DFT results

formula, symmetry, method, remark, energy of formation [eV per atom]
NiPt₂Ru, "P4/mmm, #123", PET-OMat-S (machine-learned potential), -, 0.06
HfO₄W, "P4/mmm, #123", GGA-PBE, -, -2.40
BGaP₂, "R3m, #160", PET-OMat-S (machine-learned potential), -, -0.15
Al₂LuScSe₆, "P2₁/c, #14", SCAN, -, -1.30
NRu₂, "R3̄m, #166", LAK, doubtful: it includes the strain energy of another functional's geometry, 0.49
MnRu₃, "P4/mmm, #123", r²SCAN, doubtful: it includes the strain energy of another functional's geometry, 0.02
CuLiS₂, "Pnnm, #58", GGA-PBEsol, -, -0.57
CaHf₂O₆Sr, "Pmm2, #25", GGA-PBE, doubtful, -3.26
Ca3GeS, Pm-3m, r²SCAN, -, -1.10
PbSrHfSnO6, P4/mmm, revPBE, doubtful: it includes the strain energy of another functional's geometry, -2.14
PbSiGe2, P2, GGA-PBE, -, 0.36
B₁₀Nd₂Ni, "Pbam, #55", GGA-PBE, -, -0.53
SSe₃Ti₂, "P3m1, #156", PBE+D3(BJ), -, -1.20
CdMgSSe, "Pmm2, #25", GGA-PBE, -, -0.97
O₈Sn₃Zr, "P2, #3", SevenNet-l3i5+D3(BJ) (machine-learned potential), -, -2.14
O₅Pb₃Zr, "I4/mcm, #140", GGA-PBEsol, -, -1.70